Computed values

formula; symmetry; method; hole effective mass (harmonic mean over directions) [m₀]
Cu2MgGeTe4; I-42m; r²SCAN; 0.159